Simulation summary

Calculations on an O atom (bonded to 3 In and 1 Zn at 2.06 to 2.36 Å) in amorphous In-Zn-O with In:Zn = 1:1 (undefected host, quenched structure no. 2) with r2SCAN with semicore states (remark: such values missed their lab check; a learned potential made the glass) yield a ¹⁷O quadrupole coupling C_Q (eQV_zz/h) of 1.79 MHz. With r2SCAN meta-GGA, we obtain for an O atom (bonded to 2 In and 1 Ga at 1.84 to 2.13 Å) in amorphous In-Ga-Zn oxide (In:Ga:Zn = 2:2:1) (defect-free, quenched sample 7) (remark: such values missed their lab check; a learned potential made the glass) a ¹⁷O quadrupole coupling C_Q (eQV_zz/h) of 5.99 MHz and an EFG asymmetry parameter η of 0.33. Calculations on an O atom (bonded to 1 In, 1 Ga and 1 Zn; 3.62 Å from the defect) at an O vacancy holding one H (charge -1; as H on metal; the missing O was bonded to 2 In and 1 Ga; nearest metals In at 1.9 Å, In at 2.5 Å, Ga at 3.1 Å, Ga at 3.7 Å and Ga at 3.8 Å) in amorphous InGaZnO4 (a-InGaZnO4) with r2SCAN meta-GGA (remark: such values missed their lab check; a learned potential made the glass; it may ionize in a larger cell; metals trap two of the electrons, and in HSE06 such forms are almost never as stable as charge +1) yield a ¹⁷O quadrupole coupling C_Q (eQV_zz/h) of 5.75 MHz and an EFG asymmetry parameter η of 0.68. With r2SCAN meta-GGA, we obtain for an O atom (bonded to 2 In and 1 Ga; 3.74 Å from the defect) at interstitial H (charge -1; as a hydroxyl; nearest metals Ga at 2.3 Å, Zn at 2.5 Å, In at 2.7 Å, In at 2.8 Å and Zn at 2.8 Å) in a-In–Ga–Zn–O with cation ratio In:Ga:Zn = 2:1:1 (remark: such values missed their lab check; a learned potential made the glass; it may ionize in a larger cell; metals trap two of the electrons, and in HSE06 such forms are almost never as stable as charge +1; includes a lasting rearrangement of the glass) a ¹⁷O quadrupole coupling C_Q (eQV_zz/h) of 4.26 MHz and an EFG asymmetry parameter η of 0.42. With r2SCAN meta-GGA, we obtain for an O atom (bonded to 1 In and 2 Zn; to 1 In and 3 Zn without the defect; 3.04 Å from the defect) at an O vacancy holding two H (charge 0; as two H on metals; the missing O was bonded to 3 In and 1 Zn; nearest metals In at 2.1 Å, Zn at 2.1 Å, In at 2.2 Å, In at 2.6 Å and Zn at 2.9 Å) in amorphous In-Zn oxide (In:Zn = 1:3) (remark: such values missed their lab check; a learned potential made the glass) a ¹⁷O quadrupole coupling C_Q (eQV_zz/h) of 4.89 MHz and an EFG asymmetry parameter η of 0.49. Calculations on an O atom (bonded to 4 Zn; 3.81 Å from the defect) at interstitial H (charge -1; as a hydroxyl; nearest metals Ga at 2.3 Å, Zn at 2.4 Å, Ga at 2.7 Å, Ga at 2.8 Å and Zn at 2.9 Å) in amorphous Ga-Zn-O with Ga:Zn = 1:2 with r2SCAN meta-GGA (remark: such values missed their lab check; a learned potential made the glass; metals trap two of the electrons, and in HSE06 such forms are almost never as stable as charge +1) yield a ¹⁷O quadrupole coupling C_Q (eQV_zz/h) of -2.71 MHz and an EFG asymmetry parameter η of 0.89. With LAK on r2SCAN geometries, we obtain for an O atom (bonded to 1 In, 1 Ga and 2 Zn; 3.18 Å from the defect) at interstitial H (charge +1; as a hydroxyl; nearest metals Zn at 2.4 Å, Zn at 2.5 Å, Ga at 2.6 Å, In at 2.7 Å and In at 2.8 Å) in a-In–Ga–Zn–O with cation ratio In:Ga:Zn = 4:2:3 (remark: such values missed their lab check; a learned potential made the glass) a ¹⁷O quadrupole coupling C_Q (eQV_zz/h) of -2.77 MHz. Calculations on an O atom (bonded to 3 In and 1 Ga; 3.30 Å from the defect) at an O vacancy holding one H (charge +1; as H on metal; the missing O was bonded to 1 In and 2 Ga; nearest metals Ga at 1.8 Å, Ga at 2.2 Å, In at 2.5 Å, Ga at 2.8 Å and In at 3.6 Å) in amorphous In-Ga oxide (In:Ga = 1:1) with r2SCAN meta-GGA (remark: such values missed their lab check; a learned potential made the glass) yield a ¹⁷O quadrupole coupling C_Q (eQV_zz/h) of 3.22 MHz and an EFG asymmetry parameter η of 0.69. With r2SCAN meta-GGA, we obtain for an O atom (bonded to 2 Ga and 1 Zn; 3.54 Å from the defect) at interstitial H (charge -1; as H on metal; nearest metals Ga at 1.6 Å, Zn at 2.1 Å, Ga at 2.6 Å, Zn at 2.7 Å and Ga at 3.1 Å) in amorphous In-Ga-Zn oxide (In:Ga:Zn = 1:1:2) (remark: such values missed their lab check; a learned potential made the glass; usually not the lowest form at this charge) a ¹⁷O quadrupole coupling C_Q (eQV_zz/h) of 4.68 MHz and an EFG asymmetry parameter η of 0.88. With HSE06 on r2SCAN geometries, we obtain for an O atom (bonded to 1 In, 1 Ga and 1 Zn at 1.85 to 2.09 Å) in a-In–Ga–Zn–O with cation ratio In:Ga:Zn = 1:2:1 (undefected host, quenched structure no. 2) (remark: such values missed their lab check; a learned potential made the glass) a ¹⁷O quadrupole coupling C_Q (eQV_zz/h) of 5.33 MHz. Calculations on an O atom (of a hydroxyl; neighbours Ga at 1.94 Å (which has 4 O), Zn at 2.06 Å (4 O); H at 0.972 Å; 0.97 Å from the defect) at interstitial H (charge +1; as a hydroxyl; nearest metals Ga at 2.4 Å, Zn at 2.7 Å, Zn at 2.8 Å, Zn at 2.9 Å and Ga at 3.0 Å) in a-In–Ga–Zn–O with cation ratio In:Ga:Zn = 3:1:1 with LAK on r2SCAN geometries (remark: such values missed their lab check; a learned potential made the glass; the sign means little, as η is near 1) yield a ¹⁷O quadrupole coupling C_Q (eQV_zz/h) of -6.36 MHz and an EFG asymmetry parameter η of 0.79. Calculations on an O atom (bonded to 1 In and 2 Zn at 1.93 to 2.05 Å) in a-In–Ga–Zn–O with cation ratio In:Ga:Zn = 3:1:2 (undefected host, quenched structure no. 6) with r2SCAN meta-GGA (remark: such values missed their lab check; a learned potential made the glass) yield a ¹⁷O quadrupole coupling C_Q (eQV_zz/h) of 2.96 MHz and an EFG asymmetry parameter η of 0.57. With r2SCAN meta-GGA, we obtain for an O atom (bonded to 2 In and 1 Zn; 1.60 Å from the defect) at interstitial H (charge +1; as a hydroxyl; nearest metals Zn at 2.2 Å, In at 2.6 Å, In at 2.7 Å, In at 2.8 Å and In at 2.9 Å) in a-In–Ga–Zn–O with cation ratio In:Ga:Zn = 10:1:1 (remark: such values missed their lab check; a learned potential made the glass) a ¹⁷O quadrupole coupling C_Q (eQV_zz/h) of 4.00 MHz and an EFG asymmetry parameter η of 0.61. Calculations on an O atom (bonded to 1 In, 1 Ga and 2 Zn at 1.87 to 2.15 Å) in amorphous In-Ga-Zn oxide (In:Ga:Zn = 2:1:3) (defect-free, quenched sample 2) with r2SCAN meta-GGA (remark: such values missed their lab check; a learned potential made the glass) yield a ¹⁷O quadrupole coupling C_Q (eQV_zz/h) of 2.19 MHz and an EFG asymmetry parameter η of 0.55. With r2SCAN meta-GGA, we obtain for an O atom (bonded to 4 Zn; 3.78 Å from the defect) at interstitial H (charge +1; as a hydroxyl; nearest metals Zn at 2.4 Å, Zn at 2.5 Å, Zn at 2.7 Å, Ga at 2.9 Å and In at 2.9 Å) in a-In–Ga–Zn–O with cation ratio In:Ga:Zn = 1:3:6 (remark: such values missed their lab check; a learned potential made the glass) a ¹⁷O quadrupole coupling C_Q (eQV_zz/h) of 1.61 MHz and an EFG asymmetry parameter η of 0.28. Calculations on an O atom (bonded to 3 In; to 4 In without the defect; 2.05 Å from the defect) at an O vacancy (charge 0; the missing O was bonded to 4 In; nearest metals In at 1.8 Å, In at 2.2 Å, In at 2.3 Å, In at 2.4 Å and Ga at 3.6 Å) in amorphous In-Ga oxide (In:Ga = 3:1) with LAK on r2SCAN geometries (remark: such values missed their lab check; a learned potential made the glass; the sign means little, as η is near 1) yield a ¹⁷O quadrupole coupling C_Q (eQV_zz/h) of -3.68 MHz. With LAK on r2SCAN geometries, we obtain for an O atom (bonded to 1 In and 3 Zn at 1.97 to 2.12 Å) in a-In–Ga–Zn–O with cation ratio In:Ga:Zn = 1:1:4 (undefected host, quenched structure no. 3) (remark: such values missed their lab check; a learned potential made the glass) a ¹⁷O quadrupole coupling C_Q (eQV_zz/h) of 1.99 MHz. Calculations on an O atom (bonded to 2 In and 1 Ga; 3.06 Å from the defect) at an O vacancy holding two H (charge +2; as one H on metal and a hydroxyl; the missing O was bonded to 3 In and 1 Ga; nearest metals Ga at 1.8 Å, In at 2.3 Å, In at 2.5 Å, In at 2.5 Å and Ga at 3.6 Å) in amorphous In-Ga-Zn oxide (In:Ga:Zn = 2:1:2) with r2SCAN meta-GGA (remark: such values missed their lab check; a learned potential made the glass) yield a ¹⁷O quadrupole coupling C_Q (eQV_zz/h) of 6.08 MHz and an EFG asymmetry parameter η of 0.08. Calculations on an O atom (bonded to 1 In, 1 Ga and 1 Zn; to 1 In, 2 Ga and 1 Zn without the defect; 3.30 Å from the defect) at an O vacancy (charge +2; the missing O was bonded to 2 Ga and 1 Zn; nearest metals Zn at 1.6 Å, Ga at 2.4 Å, Ga at 2.7 Å, Zn at 3.5 Å and Ga at 3.5 Å) in a-In–Ga–Zn–O with cation ratio In:Ga:Zn = 2:3:1 with HSE06 on r2SCAN geometries (remark: such values missed their lab check; a learned potential made the glass; the sign means little, as η is near 1) yield a ¹⁷O quadrupole coupling C_Q (eQV_zz/h) of 1.52 MHz. Calculations on an O atom (bonded to 1 Ga and 2 Zn; 3.12 Å from the defect) at an O vacancy (charge 0; the missing O was bonded to 2 Ga and 2 Zn; nearest metals Zn at 1.7 Å, Ga at 1.8 Å, Ga at 1.8 Å, Zn at 2.6 Å and Zn at 3.1 Å) in amorphous Ga-Zn-O with Ga:Zn = 1:1 with r2SCAN meta-GGA (remark: such values missed their lab check; a learned potential made the glass; the sign means little, as η is near 1) yield a ¹⁷O quadrupole coupling C_Q (eQV_zz/h) of -4.62 MHz and an EFG asymmetry parameter η of 0.96. With r2SCAN meta-GGA, we obtain for an O atom (bonded to 4 In at 2.13 to 2.28 Å) in amorphous In2O3 (a-In2O3) (undefected host, quenched structure no. 2) (remark: such values missed their lab check; a learned potential made the glass) a ¹⁷O quadrupole coupling C_Q (eQV_zz/h) of -1.50 MHz and an EFG asymmetry parameter η of 0.69. Calculations on an O atom (bonded to 3 Ga; 4.00 Å from the defect) at an O vacancy (charge +2; the missing O was bonded to 3 Ga and 1 Zn; nearest metals Ga at 2.1 Å, Ga at 2.3 Å, Ga at 2.8 Å, Zn at 2.9 Å and Ga at 3.1 Å) in amorphous Ga-Zn-O with Ga:Zn = 5:1 with LAK on r2SCAN geometries (remark: such values missed their lab check; a learned potential made the glass; includes a lasting rearrangement of the glass) yield a ¹⁷O quadrupole coupling C_Q (eQV_zz/h) of 5.33 MHz. With r2SCAN meta-GGA, we obtain for an O atom (bonded to 3 Ga; 2.60 Å from the defect) at an O vacancy holding one H (charge +1; as H on metal; the missing O was bonded to 3 Ga; nearest metals Ga at 1.8 Å, Ga at 2.2 Å, Ga at 2.3 Å, Ga at 2.8 Å and Ga at 3.4 Å) in amorphous In-Ga-O with In:Ga = 1:5 (remark: such values missed their lab check; a learned potential made the glass) a ¹⁷O quadrupole coupling C_Q (eQV_zz/h) of 3.83 MHz and an EFG asymmetry parameter η of 0.77. With HSE06 on r2SCAN geometries, we obtain for an O atom (bonded to 1 In, 1 Ga and 2 Zn; to 1 Ga and 2 Zn without the defect; 2.46 Å from the defect) at interstitial H (charge -1; as a hydroxyl; nearest metals Zn at 2.4 Å, Zn at 2.4 Å, In at 2.7 Å, In at 2.7 Å and Ga at 2.7 Å) in a-In–Ga–Zn–O with cation ratio In:Ga:Zn = 5:1:3 (remark: such values missed their lab check; a learned potential made the glass; it may ionize in a larger cell; metals trap two of the electrons, and in HSE06 such forms are almost never as stable as charge +1) a ¹⁷O quadrupole coupling C_Q (eQV_zz/h) of -3.07 MHz. Calculations on an O atom (bonded to 1 In and 3 Zn; 3.32 Å from the defect) at an O vacancy (charge 0; the missing O was bonded to 3 In and 2 Zn; nearest metals In at 1.5 Å, Zn at 2.2 Å, Zn at 2.3 Å, In at 2.6 Å and In at 2.6 Å) in amorphous In-Zn oxide (In:Zn = 1:5) with r2SCAN meta-GGA (remark: such values missed their lab check; a learned potential made the glass; the sign means little, as η is near 1) yield a ¹⁷O quadrupole coupling C_Q (eQV_zz/h) of 1.29 MHz and an EFG asymmetry parameter η of 0.96.